Formula  Symmetry  Functional  Remark  Highest zone-center phonon [cm-1]
AgAuBr4Cl2Cs2  I4/mmm  PBEsol  without LO-TO splitting  306
Ba3Cl2Si  Immm  PET-OMAD-S+D3(BJ) (machine-learned potential)  without LO-TO splitting  207
CuMgSe4Zn2  I-42m  PET-OMat-S (machine-learned potential)  without LO-TO splitting  270
Ni7Pd5  C2/m  PBEsol  without LO-TO splitting  272
AgAl4Ni3  P4/mmm  PBEsol  without LO-TO splitting  369
Mn2Ga2Sn  P-3m1  PET-OMat-S (machine-learned potential)  without LO-TO splitting  269
CdHg2Se5Zn2  I-4m2  Stillinger-Weber (force field)  without LO-TO splitting  318
Ga2LaPdSi  Imm2  PBEsol  without LO-TO splitting  336
CsRb4F5  C2/m  PBEsol  without LO-TO splitting  225
Mo3Nb2Ta  Cmmm  PBEsol  without LO-TO splitting  245
F6InTiTl  Cm  PBEsol  without LO-TO splitting  582
Sc4SeTe4  C2/m  MACE-MPA-0 (machine-learned potential)  without LO-TO splitting  209
Cl5Cs2FIr  I4mm  SevenNet-0 (machine-learned potential)  without LO-TO splitting  470
Ba2InPPb  P21/m  PBEsol  without LO-TO splitting  312
FeZn2  I41/amd  PBEsol  without LO-TO splitting  256
CuInMgPt  F-43m  PBEsol  without LO-TO splitting  258